amorphous InGaZnO₄ cooled from the melt at 270 K/ps, O atom (bonded to 2 Ga; 3.07 Å from the defect) at an O vacancy (charge 0; the missing O was bonded to 2 In and 1 Zn; nearest metals Zn at 1.7 Å, In at 1.8 Å, In at 2.3 Å, Ga at 3.2 Å and Ga at 3.2 Å) by HSE06 on r²SCAN geometries (remark: such values missed their lab check; a learned potential made the glass) → ¹⁷O C_Q 4.90 MHz